{"formula": "clean Mo(110) vs. amorphous Ta₂O₅ with 4.7 OH/nm²", "case": "initial uptake of MoCl5 after the inhibitor pyridine (100 Pa; a layer with a one-molecule gap in each cell wherever it stays), P_prec = 10 Pa", "xc": "transition-state theory on optB88-vdW//r2SCAN+rVV10 (no better than guessing on published processes)", "remark": "r2SCAN+rVV10 missed its lab check on sticking probabilities; first steps on ideal surfaces, not a film's selectivity; one patch of a glass that a learned potential made; the limits are for a further step that takes 1 s or no time; the slab has a lower form; this approach missed its lab check on selectivity; uptake on Mo(110) may be too high; uptake on Ta2O5 may be too high", "lower limit of log10 of the uptake rate on Mo(110) over that on Ta2O5 (550 °C)": -2.6, "upper limit of log10 of the uptake rate on Mo(110) over that on Ta2O5 (550 °C)": 0.0}